MoN2Ti (101) surface (space group Pmmn)
functional: DFT-r2SCAN
γ_surf: 2.46 J/m^2

As2S5 (space group Fdd2)
functional: DFT-HSE06
computed smallest valence-to-conduction band separation at the same k-point: 3.12 eV
computed energy gap including spin-orbit interaction: 3.10 eV
D_calc: 2.25 g/cm³
decomposition energy (negative if stable): 34 meV atom⁻¹
experiment: As2S5 (amorphous): optical gap = 2.2 eV (optical absorption edge)

EuGd2Se4 (space group I-42d)
functional: DFT-HSE06
computed bandgap: 1.83 eV

Ag3LiMg (010) surface (space group P2_1/m)
functional: DFT-r2SCAN
γ_surf: 0.85 J/m^2

Bi2TeS2 (space group R3m)
functional: r2SCAN+rVV10
remark: without LO-TO splitting
ω_max(Γ): 243 cm^-1

In6Se3S2 (space group R-3m)
functional: r2SCAN+rVV10
magnetic moment per atom: 0.00 μB per atom

Cu3S2TaTe2 (space group Cmm2)
functional: DFT-HSE06
average volume per atom: 24.5 Å^3/atom

Th3PN3 (space group R3m)
functional: DFT-HSE06
computed smallest valence-to-conduction band separation at the same k-point: 2.07 eV